Computed values

1. TiNb2C2 (space group C2/c), (110) surface, 4.4 Å film: r²SCAN avg. NN distance rNN 2.074 Å, z_max − z_min of the slab's atomic positions 3.532 Å, shortest interatomic distance d_min 2.007 Å
2. La2Se3 (space group R-3c), (0001) surface, 9.8 Å film: HSE avg. NN distance rNN 2.945 Å, z_max − z_min of the slab's atomic positions 6.729 Å, shortest interatomic distance d_min 2.868 Å
3. PaCl4, slab model of the (001) surface, ~8 Å thick, outermost Cl replaced by F: GGA-PBEsol avg. NN distance rNN 2.496 Å, out-of-plane distance between the outermost atoms 6.183 Å, dNN between a substituted site and the rest of the film 2.285 Å
4. PbY2Te4 (space group #12), (001) surface plane, 20.4 Å thick film: GGA-PBEsol avg. NN distance rNN 3.021 Å, z_max − z_min of the slab's atomic positions 19.09 Å, shortest interatomic distance d_min 2.952 Å